| crystal | space group | system | theory | remark | result |
|---|---|---|---|---|---|
| ZrTaC2 | P4/mmm | under biaxial strain of -0.8% in the (001) plane | GGA-PBEsol | - | volume 11.6 Å³ per atom |
| B2SbAs | P-4m2 | - | GGA-PBEsol | - | elastic Debye temperature 549.1 K |
| FeCoCu | P3m1 | - | EAM (force field) | - | bulk modulus 142 GPa |
| CoGe | Pm-3m | in the unit cell of CoFe | r²SCAN | doubtful | magnetic moment 0.46 μB per atom |
| Cd4SeTe3 | P3m1 | -2% biaxial strain in the (0001) plane | GGA-PBEsol | doubtful: the gap is so narrow that the bands may be inverted | hole mass (harmonic mean over directions) 0.118 m_e |
| FeNi2Sn7 | Fmm2 | - | GGA-PBE | - | calculated gap between filled and empty bands at the mesh's k-points, which can be wider than the band gap (0 if under 0.1 eV) 0.00 eV |
| Cu2In2Se3S | C2 | +1.6% uniaxial strain along [010] | GGA-PBE | - | energy relative to the unstrained cell 0.546 meV/atom |
| CoNi3Ge2Si2 | Pm | under biaxial strain of +0.8% in the (010) plane | PET-OMat-S (machine-learned potential) | - | energy relative to the unstrained cell 0.515 meV/atom; mean in-plane stress, positive in tension 0.842 GPa |